Task: estimate the r2SCAN+rVV10 with independent particles and HSE06's gap, at long wavelengths result for Ca2CuZn2P3 (space group P63/mmc).
Answer: long-wavelength birefringence in the independent-particle approximation 0.090 and n(0) (IPA) 3.10

Q: What does r2SCAN+rVV10 with independent particles and HSE06's gap, at long wavelengths give for ScLiRb2Cl6 (space group Fm-3m)?
A: The long-wavelength birefringence in the independent-particle approximation is 0.000 and the n(0) (IPA) is 1.73.

Q: What does r2SCAN+rVV10 with independent particles and G0W0's gap, at long wavelengths give for thorium tritelluride (space group P21/m)?
A: The long-wavelength birefringence in the independent-particle approximation is 0.898 and the n(0) (IPA) is 3.10.

Experimentally, GeS (Pnma) has a refractive index of 3.267 (at 589 nm).
Task: estimate the r2SCAN+rVV10 with independent particles and HSE06's gap, at long wavelengths result for orthorhombic germanium monosulfide (space group Pnma).
Answer: long-wavelength birefringence in the independent-particle approximation 0.064 and n(0) (IPA) 3.21